Simulation summary

Q: What does detailed balance with unit sticking on RPBE//rev-vdW-DF2 give for AlH₂(N(CH₃)₂) on the (110) surface of molybdenum (remark: the same calculation in rev-vdW-DF2 missed its lab check on binding energies)?
A: The log₁₀ of the desorption rate coefficient in s⁻¹ at 200 °C is -2.5, the log₁₀ of the desorption rate coefficient in s⁻¹ at 300 °C is 1.1 and the log₁₀ of the desorption rate coefficient in s⁻¹ at 400 °C is 3.5.

Q: What does PBE0-D3(BJ)/SMD//B3LYP-D4 with 12 explicit outer waters give for the aqueous equilibrium [Co(H2O)6]²⁺ + C3H6NO2⁻ ⇌ [Co(C3H6NO2)(H2O)4]⁺ + 2 H2O (ligand, in any protonation state: L-alaninate) (remark: the same calculation in ωB97M-V/SMD missed its lab check; the method's mean absolute error on like measurements is 2.2 log units)?
A: The binding constant expressed as log10 K at 25 °C is 9.0.

Q: What does PBEsol ΔSCF on r2SCAN geometries give for N_O in hafnium silicate in I4₁/amd, #141 (charge -1, atom: Si with 1 N at 1.64 Å and 3 O at 1.64 to 1.65 Å, 1.6 Å from the defect) (remark: such values missed their lab check; the frozen core may make Si's shifts 10 to 20% too large)?
A: The Si 2p BE shift vs. pristine crystal is -1.20 eV.

Q: What does r2SCAN+rVV10 give for Ti-doped tetragonal Hf₀.₅Zr₀.₅O₂ (P42/nmc) with 6.25% of the cation sites substituted (-3% biaxial strain relative to the polar phase's (111) plane, lowest-energy orientation for this phase, one Hf₁₅Zr₁₅Ti₂O₆₄ SQS cell) (remark: this method missed its lab check; the tetragonal cell is distorted, and is tetragonal only on average; linear only in small fields)?
A: The direction-averaged clamped-strain static permittivity is 26.4, the static relative permittivity perpendicular to the film plane, strain held fixed, 4-fold axis inclined about 55° to the normal is 26.7, the lowest principal static κ at fixed strain is 16.8, the middle eigenvalue of the static dielectric tensor at fixed strain is 29.6 and the largest principal static dielectric constant at fixed strain is 32.8.

Task: estimate the RPBE result for an N-Si2 dangling bond near the polar GaN/Si₃N₄ interfaces (3.3 Å into the amorphous Si3N4 from interface 2, the N face, (000-1), of GaN against Si3N4, total charge 0, reaction: N• + H2 → N-H + H) (remark: one path at one site in one model; the released atom ends up bonded, not free; more than one step, with one saddle converged; not checked against measurements).
Answer: Ea,fwd 0.26 eV

Q: What does r2SCAN+rVV10 give for the reaction Ti(NMe2)4 → Ti(NMe2)3* + NMe2* (dissociative adsorption) on adsorbate-free Ru(0001) (1.01 nm² surface cell) (remark: this method missed its lab check on barriers)?
A: The Ea (relative to the adsorbed state) is 0.77 eV, the transition-state energy relative to the separated reactants is -2.97 eV, the reverse barrier is 0.17 eV and the Ea,overall (largest energy increase from any state to a later one) is 0.77 eV.

Q: What does harmonic transition-state theory on RPBE//rev-vdW-DF2 give for the fragmentation of adsorbed CH₃NH into CH₃ and NH adspecies on Si-terminated TiSi₂(111), Strukturbericht C54?
A: The log₁₀ of the forward rate constant kf (s⁻¹) at 200 °C is -5.1, the log₁₀ of the forward rate constant kf (s⁻¹) at 300 °C is -1.8 and the log₁₀ of the forward rate constant kf (s⁻¹) at 400 °C is 0.5.

Q: What does rev-vdW-DF2 give for an ordered monolayer of the carboxylic acid C11H5F17O2 (R-COOH → RCOO* + H*, R = 1H,1H,2H,2H-perfluorodecyl, H* on a surface anion) on pristine (0001) face of the α polymorph of Al₂O₃ (coverage 2.56 molecules nm⁻², 1 per surface cell) (remark: this kind of calculation missed its lab check; such changes were mostly too negative)?
A: The coating-induced vacuum level shift without band bending is 0.37 eV.

Q: What does harmonic transition-state theory on RPBE//rev-vdW-DF2 give for the reaction Cu(CH₃)* + H* → Cu* + CH₄* on Cu(111) (remark: the saddle is only one stage's, and another may be higher; DFT didn't follow the whole path)?
A: The common logarithm of the rate constant of the forward reaction in s⁻¹ per site, at 200 °C and unit coverages is 4.9, the common logarithm of the rate constant of the forward reaction in s⁻¹ per site, at 300 °C and unit coverages is 6.4, the common logarithm of the rate constant of the forward reaction in s⁻¹ per site, at 400 °C and unit coverages is 7.4 and the log10(k_rev/s⁻¹) at 300 °C, per site at unit coverages is -0.3.

Q: What does r²SCAN give for an O atom (bonded to 1 In and 2 Ga; 1.66 Å from the defect) at interstitial H (charge -1; as a hydroxyl; nearest metals Zn at 2.4 Å, Ga at 2.4 Å, Ga at 2.5 Å, Ga at 2.6 Å and In at 2.7 Å) in low-density non-crystalline InGaZnO₄ (mass density 5.53 g/cm³) (remark: not checked against measurements; a learned potential made the glass; metals trap two of the electrons, and in HSE06 such forms are almost never as stable as charge +1; includes a lasting rearrangement of the glass; without the cell's charged background, about 0.2 eV higher per unit of positive charge; with the core hole its sign may differ)?
A: The initial-state chemical shift of the O 1s binding energy from its mean in the defect-free film is 0.50 eV and the initial-state chemical shift of the O 1s XPS binding energy from the same atom's defect-free value is -0.03 eV.

Q: What does rev-vdW-DF2 give for Cr adatom on a freestanding 2H-MoS₂ monolayer (remark: not checked against measurements)?
A: The neutral defect formation energy referenced to bcc Cr is 2.93 eV.

Task: estimate the r2SCAN+rVV10 result for AlN (wurtzite), Mg content 25% and Ta content 12.5% of cation sites (biaxially strained (0%) (0001) film, single Al₃₀Mg₁₂Ta₆N₄₈ SQS, coherent polarization reversal through the layered hexagonal phase) (remark: this method missed its lab check; real films switch at far lower fields).
Answer: forward-switching intrinsic Ec, from the steepest gradient of the energy–polarization path 21.9 MV/cm and Ec (intrinsic, max. path slope, backward) 20.5 MV/cm